Simulation summary

GeSiS2Se2 (space group C2), ordered, space group C2, 50% unlike pairs
functional: DFT-LDA
me*: 0.49 m₀

TlBiI4 (space group Cmmm)
functional: revPBE
me*: 0.30 m₀

CdP (space group Pbca), using the CdAs cell parameters
functional: DFT (PBE)
remark: doubtful: the gap is so narrow that the bands may be inverted
me*: 0.23 m₀

In3GaAlP5 (space group Imm2), under +1.8% shear between [100] and [010]
functional: LAK
me*: 0.19 m₀

AlAsO4 (space group I-4), -1.6% biaxial strain in the (001) plane
functional: DFT (PBEsol)
me*: 0.58 m₀

WMoS2Se2 (space group P3m1), +2% uniaxial strain along [11-20]
functional: GLLB-SC
remark: doubtful
me*: 0.57 m₀

Zn4TeSe3 (space group P-43m)
functional: DFT (PBEsol)
me*: 0.09 m₀

lanthanum niobate (space group P-4m2), using the YNbO4 cell parameters
functional: DFT (PBEsol)
me*: 0.75 m₀

ScGaAl2N4 (space group P-42m), under +1.5% shear between [001] and [100]
functional: DFT-LDA
me*: 0.90 m₀

YLuSi2O7 (space group C2)
functional: DFT (PBE)
me*: 0.48 m₀

CuAlSSe (space group R3m)
functional: DFT-LDA
remark: doubtful: the gap is so narrow that the bands may be inverted
me*: 0.15 m₀

CsYCdSe3 (space group Cmcm), +1.2% shear strain between [010] and [001]
functional: DFT (PBEsol)
me*: 0.24 m₀

SnGe2SiO8 (space group Imm2), at 12 GPa
functional: DFT (PBEsol)
me*: 0.29 m₀

spinel silicon nitride, biaxial ε∥ = +1.6%, (110) plane
functional: DFT (PBEsol)
me*: 0.38 m₀
measured: Si3N4 (amorphous): electron mass 0.5 m_e (film, approximate value)

SnSi4Ge5 (space group Cm)
functional: r2SCAN meta-GGA
me*: 0.24 m₀

magnesium metastannate (space group P4mm)
functional: DFT-LDA
me*: 0.21 m₀

ZrGeSi4N8 (space group R3m)
functional: DFT (PBE)
me*: 0.33 m₀

HgGeSe2 (space group Pmn21), +1.2% biaxial strain in the (001) plane
functional: DFT (PBEsol)
remark: doubtful: the k-points may have missed a band edge, or a crossing of bands
me*: 0.31 m₀

Ca2OF2 (space group Cmmm)
functional: DFT (PBEsol)
me*: 0.61 m₀

Cd3ZnS4 (space group Cm), -2.4% [100] uniaxial strain
functional: r2SCAN meta-GGA
me*: 0.17 m₀

W4SeS7 (space group Cm), -1% biaxial strain in the (100) plane
functional: optB88-vdW
remark: doubtful
me*: 0.52 m₀

CoCrCl6, isolated sheet
functional: DFT (PBEsol)
me*: 3.46 m₀

HZO (space group Pc), biaxial ε∥ = -1%, (001) plane
functional: DFT (PBEsol)
me*: 1.67 m₀

BaSrHf2O6 (space group P4/mmm), biaxial ε∥ = -1%, (100) plane
functional: GLLB-SC
me*: 0.55 m₀

zirconium titanate (space group P-4m2), at 4 gigapascals
functional: RPBE
remark: doubtful
me*: 1.03 m₀

InGaN2 (space group R-3m)
functional: DFT (PBE)
me*: 0.29 m₀

Ti3GeO8 (space group Cm)
functional: DFT (PBEsol)
remark: doubtful
me*: 0.85 m₀

SnSi5Ge6 (space group Cm)
functional: LAK
me*: 0.29 m₀

cubic calcium titanate (space group Pm-3m)
functional: rSCAN
me*: 0.58 m₀

Ba2ZrGeO6 (space group Amm2)
functional: DFT-LDA
me*: 0.35 m₀

lutetium tantalate (space group P-4m2)
functional: DFT (PBE)
remark: doubtful
me*: 0.67 m₀

magnesium hafnate (space group P4mm)
functional: PBE+U
me*: 0.40 m₀